First-principles data

## AlSb
HSE06@PBE results
calculated band-gap energy: 1.78 eV
measured: band gap 1.6 eV (sphalerite, 298 K)

## Nb2O3Se (P3m1), biaxially strained by -1.5% in the (0001) plane
PBE+D2 results
calculated band-gap energy: 0.00 eV

## InAlN2 (R-3m)
GW (G0W0@PBE) results
calculated band-gap energy: 2.87 eV
measured: Al0.5In0.5N (alloy, wurtzite, P63mc): optical gap 2.56 eV (film, sputtered on sapphire, degenerate n-type 10^20-10^21 cm-3, Burstein-Moss shifted)

## CdSiSeTe2, sheet, -1% uniaxial strain in its plane, at right angles to a shortest lattice vector
DFT-PBEsol results
calculated band-gap energy: 0.00 eV

## Zn17Y2 (R-3m)
PBE+D2 results
calculated band-gap energy: 0.00 eV

## AgTi2 (I4/mmm), pressurized to 1.5 GPa
DFT (LDA) results
calculated band-gap energy: 0.00 eV

## GeSi5 (I-4m2), (110) biaxial strain, ε∥ = -1.5%, ε⊥ = 0
DFT-PBE results
calculated band-gap energy: 0.44 eV

## zinc-blende SnC
B3PW91 results
remark: doubtful: the pseudopotential, basis or grid may have caused an error
calculated band-gap energy: 2.58 eV

## Cu2NI (I-4m2), pressurized to 4 GPa
DFT (LDA) results
calculated band-gap energy: 0.00 eV

## ScB7P8 (Pmm2)
PBE+D3(BJ) results
calculated band-gap energy: 0.00 eV

## ZrTiS4 (P-3m1), +2.4% biaxial strain in the (0001) plane, other dimensions held
LDA+SOC results
remark: doubtful: the gap is so narrow that the bands may be crossed or inverted
calculated band-gap energy: 0.07 eV

## TlSr (Pm-3m)
DFT (r2SCAN) results
calculated band-gap energy: 0.00 eV